Computed values

At the r2SCAN level, Sr$_{4}$OF$_{6}$ [#137] shows a vibrational free energy (50 K) of 40 meV/atom, a vibrational free energy (100 K) of 38 meV/atom, a vibrational free energy (200 K) of 24 meV/atom, a vibrational free energy (298 K) of 0.0 meV/atom, a vibrational free energy (600 K) of -115 meV/atom and a vibrational free energy (1000 K) of -327 meV/atom.

At the r²SCAN+rVV10 level, ZnIr$_{2}$Te$_{4}$ [#227] shows a vibrational free energy (50 K) of 26 meV/atom, a vibrational free energy (100 K) of 22 meV/atom, a vibrational free energy (200 K) of 1 meV/atom, a vibrational free energy (298 K) of -32 meV/atom, a vibrational free energy (600 K) of -175 meV/atom and a vibrational free energy (1000 K) of -425 meV/atom.

At the r2SCAN level, AgSiF5 [C2/c] shows a vibrational free energy (50 K) of 64 meV/atom, a vibrational free energy (100 K) of 61 meV/atom, a vibrational free energy (200 K) of 48 meV/atom, a vibrational free energy (298 K) of 27 meV/atom, a vibrational free energy (600 K) of -72 meV/atom and a vibrational free energy (1000 K) of -259 meV/atom.

According to r2SCAN, melilite-type Gd$_{2}$Be$_{2}$GeO$_{7}$ has a vibrational free energy (50 K) of 81 meV/atom, a vibrational free energy (100 K) of 80 meV/atom, a vibrational free energy (200 K) of 72 meV/atom, a vibrational free energy (298 K) of 58 meV/atom, a vibrational free energy (600 K) of -17 meV/atom and a vibrational free energy (1000 K) of -171 meV/atom.

At the r2SCAN level, V4MoS8 [P63/mmc] shows a vibrational free energy (50 K) of 52 meV/atom, a vibrational free energy (100 K) of 51 meV/atom, a vibrational free energy (200 K) of 42 meV/atom, a vibrational free energy (298 K) of 24 meV/atom, a vibrational free energy (600 K) of -71 meV/atom and a vibrational free energy (1000 K) of -253 meV/atom.

According to r2SCAN, Ag$_{2}$TeO$_{3}$ [#14] has a vibrational free energy (50 K) of 42 meV/atom, a vibrational free energy (100 K) of 36 meV/atom, a vibrational free energy (200 K) of 13 meV/atom, a vibrational free energy (298 K) of -18 meV/atom, a vibrational free energy (600 K) of -156 meV/atom and a vibrational free energy (1000 K) of -396 meV/atom.

At the r²SCAN+rVV10 level, LiI [Fm-3m] shows a vibrational free energy (50 K) of 22 meV/atom, a vibrational free energy (100 K) of 16 meV/atom, a vibrational free energy (200 K) of -11 meV/atom, a vibrational free energy (298 K) of -49 meV/atom, a vibrational free energy (600 K) of -210 meV/atom and a vibrational free energy (1000 K) of -483 meV/atom.

At the r2SCAN level, YZnPO [#166] shows a vibrational free energy (50 K) of 46 meV/atom, a vibrational free energy (100 K) of 44 meV/atom, a vibrational free energy (200 K) of 31 meV/atom, a vibrational free energy (298 K) of 8 meV/atom, a vibrational free energy (600 K) of -100 meV/atom and a vibrational free energy (1000 K) of -302 meV/atom.

According to r²SCAN+U, spinel ZnFeCrO$_{4}$ [#74] has a vibrational free energy (50 K) of 70 meV/atom, a vibrational free energy (100 K) of 69 meV/atom, a vibrational free energy (200 K) of 62 meV/atom, a vibrational free energy (298 K) of 48 meV/atom, a vibrational free energy (600 K) of -30 meV/atom and a vibrational free energy (1000 K) of -188 meV/atom.

According to r²SCAN+rVV10, Ba$_{2}$MgSbAs [#36] has a vibrational free energy (50 K) of 21 meV/atom, a vibrational free energy (100 K) of 14 meV/atom, a vibrational free energy (200 K) of -14 meV/atom, a vibrational free energy (298 K) of -53 meV/atom, a vibrational free energy (600 K) of -217 meV/atom and a vibrational free energy (1000 K) of -494 meV/atom.

According to r2SCAN, LuAgSe$_{2}$ [#19] has a vibrational free energy (50 K) of 19 meV/atom, a vibrational free energy (100 K) of 12 meV/atom, a vibrational free energy (200 K) of -17 meV/atom, a vibrational free energy (298 K) of -58 meV/atom, a vibrational free energy (600 K) of -227 meV/atom and a vibrational free energy (1000 K) of -511 meV/atom.

At the r²SCAN+U level, GeVO$_{4}$ [#109] shows a vibrational free energy (50 K) of 80 meV/atom, a vibrational free energy (100 K) of 79 meV/atom, a vibrational free energy (200 K) of 74 meV/atom, a vibrational free energy (298 K) of 62 meV/atom, a vibrational free energy (600 K) of -6 meV/atom and a vibrational free energy (1000 K) of -150 meV/atom.

At the r2SCAN level, Nb$_{4}$CoP [#124] shows a vibrational free energy (50 K) of 37 meV/atom, a vibrational free energy (100 K) of 35 meV/atom, a vibrational free energy (200 K) of 20 meV/atom, a vibrational free energy (298 K) of -5 meV/atom, a vibrational free energy (600 K) of -123 meV/atom and a vibrational free energy (1000 K) of -339 meV/atom.

At the r2SCAN level, ZnInCrS$_{4}$ [#74] shows a vibrational free energy (50 K) of 41 meV/atom, a vibrational free energy (100 K) of 38 meV/atom, a vibrational free energy (200 K) of 24 meV/atom, a vibrational free energy (298 K) of 0.0 meV/atom, a vibrational free energy (600 K) of -115 meV/atom and a vibrational free energy (1000 K) of -327 meV/atom.

At the r2SCAN level, BaDy2CuO5 [Pnma] shows a vibrational free energy (50 K) of 52 meV/atom, a vibrational free energy (100 K) of 49 meV/atom, a vibrational free energy (200 K) of 37 meV/atom, a vibrational free energy (298 K) of 16 meV/atom, a vibrational free energy (600 K) of -87 meV/atom and a vibrational free energy (1000 K) of -281 meV/atom.

At the r2SCAN level, Na$_{6}$PbO$_{5}$ [#107] shows a vibrational free energy (50 K) of 48 meV/atom, a vibrational free energy (100 K) of 46 meV/atom, a vibrational free energy (200 K) of 34 meV/atom, a vibrational free energy (298 K) of 12 meV/atom, a vibrational free energy (600 K) of -92 meV/atom and a vibrational free energy (1000 K) of -289 meV/atom.